Simulation summary

* HfZr2CN2 in C2, no. 5, C2 chemical order, 56% hetero-pairs: PET-OMAD-S (machine-learned potential) VRH shear modulus G 150.5 GPa, E_VRH 372.2 GPa, highest zone-center phonon frequency of the computed cell 626.3 cm-1, energy relative to the Imm2 ordering -1.606 meV/atom
* indium nitride InN in F-43m, no. 216: MACE-MPA-0 (machine-learned potential) VRH shear modulus G 46.88 GPa, E_VRH 123.4 GPa, single-crystal elastic constant C11 147.2 GPa, single-crystal elastic constant C12 93.88 GPa, single-crystal elastic constant C44 68.39 GPa
* lithium strontium gallium phosphide LiSrGaP2 in I-4m2, no. 119: PBEsol VRH shear modulus G 28.50 GPa, E_VRH 73.58 GPa, single-crystal elastic constant C11 139.3 GPa, single-crystal elastic constant C12 13.76 GPa, single-crystal elastic constant C13 29.04 GPa
* TaMoO4 in I41md: PET-OMat-S (machine-learned potential) (remark: doubtful: it relaxed to a cell whose proportions differ from the given one's by over 8%) VRH shear modulus G 84.03 GPa, E_VRH 221.5 GPa, single-crystal elastic constant C11 427.3 GPa, single-crystal elastic constant C12 24.22 GPa, single-crystal elastic constant C13 140.5 GPa, single-crystal elastic constant C33 363.2 GPa
* ordered Sn0.5Si0.5C in P3m1, no. 156: MACE-MPA-0 (machine-learned potential) VRH shear modulus G 83.46 GPa, E_VRH 213.6 GPa, single-crystal elastic constant C11 275.8 GPa, single-crystal elastic constant C12 102.5 GPa, single-crystal elastic constant C13 87.34 GPa, single-crystal elastic constant C33 352.7 GPa
* La2O3 in P-4m2: PBEsol VRH shear modulus G 38.94 GPa, E_VRH 103.1 GPa, single-crystal elastic constant C11 168.9 GPa, single-crystal elastic constant C12 76.32 GPa, single-crystal elastic constant C13 56.59 GPa
* ZnHg2STe2 in P3m1, no. 156, in the CdHg2STe2 lattice: PBEsol VRH shear modulus G 17.02 GPa, E_VRH 43.67 GPa, single-crystal elastic constant C11 57.56 GPa, single-crystal elastic constant C12 21.04 GPa, single-crystal elastic constant C13 18.52 GPa, single-crystal elastic constant C33 71.76 GPa
* PdNiSi2 in Pmn21: PET-OMat-S (machine-learned potential) VRH shear modulus G 56.11 GPa, E_VRH 149.7 GPa